DFT results

Within transition-state theory on r2SCAN+rVV10, (cyclopentadienyl)tris(dimethylamido)hafnium adsorbed on Ru(0001)-(2×2)-O (0.25 ML, hcp sites) (1.01 nm² surface unit cell, gas-phase pressure of 10 Pa) (remark: not checked against measurements; crowded by its periodic images; the adsorbed molecule has a nearly broken bond) is found to have a log10 of the equilibrium fractional coverage by the intact molecule, ignoring reactions (250 °C) of 0.0.

Within transition-state theory on ωB97M-V//r2SCAN+rVV10, MoF6 adsorbed on GaN(0001) with 0.75 ML OH + 0.25 ML H$_{2}$O on the surface Ga atoms (1.05 nm² surface unit cell, gas-phase pressure of 10 Pa) (remark: not checked against measurements; includes a surface proton's move; the polar slab has an unscreened field; the slab has a lower form) is found to have a log10 of the equilibrium fractional coverage by the intact molecule, ignoring reactions (250 °C) of -0.3.

Within transition-state theory on rev-vdW-DF2//r2SCAN+rVV10, the reaction [C2F3O2]* + Mo(CO)6 → [C2F3O2]Mo(CO)5* + CO at a full inhibitor layer of CF3COOH (bound by CF3COOH → C2O2F3* + ½ H2; 5.6 per nm²), less one molecule per cell, on clean TiN(100) (1.78 nm² surface unit cell, gas-phase pressure of 10 Pa) (remark: not checked against measurements; from a constrained structure, not a true saddle; with estimated vibrations) is found to have a log10 of the rate constant of the reaction from the adsorbed state in s⁻¹ (250 °C) of -39.1.

The reaction Ru(dmbd)(CO)3 → Ru(dmbd)(CO)2* + CO (Ru(dmbd)(CO)3 = tricarbonyl(2,3-dimethylbutadiene)ruthenium) on bare amorphous HfO2 (1.19 nm² cell) was studied in HSE06-D3(BJ)//r2SCAN+rVV10 (remark: not checked against measurements; one patch of a glass that a learned potential made), where its reaction energy (from the separated reactants to the adsorbed products) equals -0.36 eV, its reaction energy (from the separated reactants to the separated products) equals -0.36 eV and its desorption energy of the gaseous product equals 0.00 eV.

The reaction SiH3(NSi2H6) → SiH3* + NSi2H6* at a full inhibitor layer of aniline (bound by aniline → C6H6N* + ½ H2; 2.7 per nm²) on bare (110) face of tungsten (1.48 nm² supercell) was studied in rev-vdW-DF2//r2SCAN+rVV10 (remark: not checked against measurements; other bonds change too), where its reaction energy (from the separated reactants to the adsorbed products) equals -1.18 eV.

Within optB88-vdW//r2SCAN+rVV10, the reaction Ru(CO)3(tmm·H)* + H2 → RuH(CO)3* + tmm·H2 on disordered RuO2 layer on Ru(0001), with 3.8 OH per nm² (a model of ruthenium's native oxide), carrying the product of O-H* + Ru(tmm)(CO)3 → O-Ru(CO)3(tmm·H)* (1.57 nm² supercell) (remark: not checked against measurements; a higher saddle may lie on the way; its electronic state is in doubt; one patch of a glass that a learned potential made) is found to have a transition-state energy (relative to the separated reactants) of 1.10 eV.

Within HSE06-D3(BJ)//r2SCAN+rVV10, the reaction O-[C3H9Si]* + AlH3(NMe3) → O-AlH2(NMe3)* + [C3H9Si]H (AlH3(NMe3) = trihydrido(trimethylamine)aluminium) at a full inhibitor layer of (dimethylamino)trimethylsilane (bound by SiMe3(NMe2) + H* → SiC3H9* + C2H7N; 2.8 per nm²) on amorphous SiO$_{2}$ with 4.1×10¹⁴ OH/cm² (1.45 nm² supercell) (remark: not checked against measurements; one patch of a glass that a learned potential made; the slab has a lower form) is found to have a transition-state energy (relative to the separated reactants) of 0.58 eV, an activation barrier (from the adsorbed state) of 1.06 eV, a reaction energy (from the separated reactants to the adsorbed products) of -0.52 eV and a reaction energy (from the separated reactants to the separated products) of -0.48 eV.

Within RPBE//r2SCAN+rVV10, the reaction Hf(OiPr)4 → C12H27HfO4* + H* (by C-H scission, with the H going to the surface's N; Hf(OiPr)4 = tetraisopropoxohafnium) on bare cubic-phase TaN(100) with a distortion (1.54 nm² supercell) (remark: r2SCAN+rVV10 missed its lab check on barriers; a structure isn't fully relaxed; its electronic state is in doubt; the ideal slab's distortion is peculiar to this cell) is found to have an activation barrier (from the adsorbed state) of 1.48 eV and a transition-state energy (relative to the separated reactants) of 0.91 eV.

Within transition-state theory on r2SCAN+rVV10, MoCl5 adsorbed on a full inhibitor layer of benzenethiol (bound by PhSH → C6H5S* + ½ H2; 2.0 per nm²), less one molecule per cell, on bare (110) face of molybdenum (1.54 nm² surface unit cell, gas-phase pressure of 10 Pa) (remark: not checked against measurements; with estimated vibrations) is found to have a log10 of the equilibrium fractional coverage by the intact molecule, ignoring reactions (400 °C) of 0.0.

The reaction O-[C3H9Si]* + MoCl5 → O-MoCl4* + [C3H9Si]Cl at a full inhibitor layer of (dimethylamino)trimethylsilane (bound by SiMe3(NMe2) + H* → SiC3H9* + C2H7N; 3.9 per nm²) on amorphous Ta2O5 with 4.7 OH per nm² (1.27 nm² cell, gas at 10 Pa) was studied in transition-state theory on r2SCAN+rVV10 (remark: not checked against measurements; a higher saddle may lie on the way; an unconfirmed saddle; one patch of a glass that a learned potential made; other bonds change too; the slab has a lower form; with estimated vibrations), where its log10 of the prefactor of the reaction from the adsorbed state in s⁻¹ (400 °C) equals 12.4.

Within rev-vdW-DF2//r2SCAN+rVV10, the reaction O-H* + Hf(NEtMe)4 → O-Hf(NEtMe)3* + HNEtMe (Hf(NEtMe)4 = tetrakis(ethylmethylamido)hafnium) on amorphous InGaZnO$_{4}$ with 6.9×10¹⁴ OH/cm² (2.33 nm² supercell) (remark: not checked against measurements; one patch of a glass that a learned potential made; other bonds change too; the slab has a lower form) is found to have a reaction energy (from the separated reactants to the adsorbed products) of -2.89 eV, a reaction energy (from the separated reactants to the separated products) of -1.94 eV and a desorption energy of the gaseous product of 0.95 eV.

The reaction Ru(C6H6)(chd·H)* + H2 → RuH(C6H6)* + chd·H2 on amorphous MoO3 with 4.1 OH per nm² (a model of molybdenum's native oxide), carrying the product of O-H* + Ru(C6H6)(chd) → O-Ru(C6H6)(chd·H)* (1.46 nm² supercell) was studied in optB88-vdW//r2SCAN+rVV10 (remark: not checked against measurements; one patch of a glass that a learned potential made; the precursor's own reaction is doubtful), where its reaction energy (from the separated reactants to the adsorbed products) equals 1.16 eV, its reaction energy (from the separated reactants to the separated products) equals 2.03 eV, its reaction energy (from the separated reactants to the separated products, with the surface annealed) equals 1.65 eV and its desorption energy of the gaseous product equals 0.87 eV.

The reaction Ru(C5H5)Et(CO)2* + H2 → RuH(C5H5)(CO)2* + C2H6 on amorphous Si3N4 with 4.3 NH2 and 4.3 NH per nm², carrying the product of RuCpEt(CO)2 → RuC9H10O2* (with new covalent bonds) (1.16 nm² cell, gas at 10 Pa) was studied in transition-state theory on r2SCAN+rVV10 (remark: not checked against measurements; a higher saddle may lie on the way; an approximate top, which may be no true saddle; its edge-sharing tetrahedra may be unusually reactive; one patch of a glass that a learned potential made; the adsorbed and transition states count from slightly different forms of the surface; the reference surface relaxed to a lower form; the slab has a lower form; with estimated vibrations), where its log10 of the prefactor of the reaction from the adsorbed state in s⁻¹ (250 °C) equals 10.5 and its log10 of the rate constant of the reaction from the adsorbed state in s⁻¹ (250 °C) equals -7.3.

Within transition-state theory on HSE06-D3(BJ)//r2SCAN+rVV10, the reaction [C4H9O3P]H* + MoO2Cl2 → [C4H9O3P]MoO2Cl* + HCl at a full inhibitor layer of butylphosphonic acid (bound by BuPO3H2 + OH* → PC4H10O3* + H2O; 1.4 per nm²) on OH-terminated a-WO$_{3}$ (4.1 OH/nm²) as a model for tungsten native oxide (1.46 nm² surface unit cell, gas-phase pressure of 10 Pa) (remark: not checked against measurements; one patch of a glass that a learned potential made; with estimated vibrations) is found to have a log10 of the rate constant of the reaction from the adsorbed state in s⁻¹ (400 °C) of 9.4.

The reaction Mo(NtBu)2(NMe2)2 → Mo(NtBu)2(NMe2)* + NMe2* (Mo(NtBu)2(NMe2)2 = bis(tert-butylimido)bis(dimethylamido)molybdenum) on wurtzite CoO(0001) with 5.7 bridging OH per nm² (a model of cobalt's native oxide) (1.40 nm² cell) was studied in rev-vdW-DF2//r2SCAN+rVV10 (remark: r2SCAN+rVV10 missed its lab check on barriers; a lower path may exist; this method nearly closes the oxide's gap), where its activation barrier (from the adsorbed state) equals 0.81 eV and its transition-state energy (relative to the separated reactants) equals -0.62 eV.

The reaction [C8H20NSi]* + Ru(EtCp)2 → EtCp* + [C8H20NSi]Ru(EtCp)* (Ru(EtCp)2 = bis(ethylcyclopentadienyl)ruthenium) at a full inhibitor layer of butyl(dimethylamino)dimethylsilane (bound by SiMe2(nBu)(NMe2) → SiC8H20N* + ½ H2; 1.3 per nm²) on bare (111) face of copper (1.48 nm² supercell) was studied in rev-vdW-DF2//r2SCAN+rVV10 (remark: not checked against measurements), where its reaction energy (from the separated reactants to the adsorbed products) equals 1.78 eV.

Within r2SCAN+rVV10, diethylzinc adsorbed on a full inhibitor layer of aniline (bound by aniline + OH* → C6H6N* + H2O; 4.5 per nm²), less one molecule per cell, on amorphous Al$_{2}$O$_{3}$ with 7.2×10¹⁴ OH/cm² (1.11 nm² supercell) (remark: not checked against measurements; crowded by its periodic images; one patch of a glass that a learned potential made; the slab has a lower form) is found to have a molecular adsorption energy (negative if bound) of -0.62 eV.

Within transition-state theory on optB88-vdW//r2SCAN+rVV10, the reaction [C6H6N]* + HfCl4 → Cl* + [C6H6N]HfCl3 at a full inhibitor layer of aniline (bound by aniline + OH* → C6H6N* + H2O; 3.3 per nm²) on hydroxylated hexagonal La$_{2}$O$_{3}$(0001) (10.0 OH/nm²) (1.20 nm² surface unit cell, gas-phase pressure of 10 Pa) (remark: not checked against measurements; from a constrained structure, not a true saddle; in the adsorbed product the ligand only bridges to the surface; other bonds change too; the constraint may raise the top; the products lie above the transition state; the slab has a lower form; the surface has many forms, and lower ones may exist; with estimated vibrations) is found to have a log10 of the reverse rate constant in s⁻¹ (250 °C) of 4.5.

The reaction [C5H14NSi]* + CoCp(CO)2 → C5H5* + [C5H14NSi]Co(CO)2* (CoCp(CO)2 = dicarbonyl(cyclopentadienyl)cobalt) at a full inhibitor layer of (dimethylamino)trimethylsilane (bound by SiMe3(NMe2) → SiC5H14N* + ½ H2; 2.0 per nm²), less one molecule per cell, on bare (0001) face of cobalt (1.47 nm² surface unit cell, gas-phase pressure of 10 Pa) was studied in transition-state theory on r2SCAN+rVV10 (remark: not checked against measurements; from a constrained structure, not a true saddle; with estimated vibrations), where its log10 of the net rate per site in s⁻¹, ignoring competing reactions (150 °C) equals -17.2, its log10 of the net rate per site in s⁻¹, ignoring competing reactions (250 °C) equals -11.4 and its log10 of the net rate per site in s⁻¹, ignoring competing reactions (350 °C) equals -7.5.

Within transition-state theory on r2SCAN+rVV10, the reaction MoO2(acac)* + H2 → MoHO2* + Hacac on Cu2O(100) with 5.6 bridging OH per nm² (a model of copper's native oxide), carrying the product of O-H* + MoO2(acac)2 → O-MoO2(acac)* + Hacac (1.43 nm² surface unit cell, gas-phase pressure of 10 Pa) (remark: not checked against measurements; the precursor's own reaction is doubtful) is found to have a Arrhenius activation energy of the reaction from the adsorbed state (250 °C) of 1.17 eV, a log10 of the prefactor of the reaction from the adsorbed state in s⁻¹ (250 °C) of 11.1, a log10 of the rate constant of the reaction from the adsorbed state in s⁻¹ (250 °C) of -0.2, a log10 of the reverse rate constant in s⁻¹ (250 °C) of 9.3, a Arrhenius activation energy of desorption of the gaseous product (250 °C) of 0.82 eV and a log10 of the prefactor of desorption of the gaseous product in s⁻¹ (250 °C) of 18.1.

Within transition-state theory on optB88-vdW//r2SCAN+rVV10, the reaction [C4H9O3P]H* + HfCl4 → [C4H9O3P]HfCl3* + HCl at a full inhibitor layer of butylphosphonic acid (bound by BuPO3H2 → PC4H10O3* + ½ H2; 4.8 per nm²) on bare (111) face of platinum (1.67 nm² surface unit cell, gas-phase pressure of 10 Pa) (remark: not checked against measurements; from a constrained structure, not a true saddle; with estimated vibrations) is found to have a log10 of the net rate per site in s⁻¹, ignoring competing reactions (150 °C) of 2.1, a log10 of the net rate per site in s⁻¹, ignoring competing reactions (250 °C) of 1.7 and a log10 of the net rate per site in s⁻¹, ignoring competing reactions (350 °C) of 1.4.

Tetrakis(ethylmethylamido)hafnium adsorbed on Si(100)(2×1) saturated with one OH/H pair per dimer (all OH on one side of the row) (1.18 nm² supercell) was studied in rev-vdW-DF2//r2SCAN+rVV10 (remark: not checked against measurements; crowded by its periodic images), where its molecular adsorption energy (negative if bound) equals -1.14 eV.